We ran MACE-MPA-0 (machine-learned potential) on Y2IrNiB2N2 (P-4m2) and found that its bulk modulus K is 189 GPa.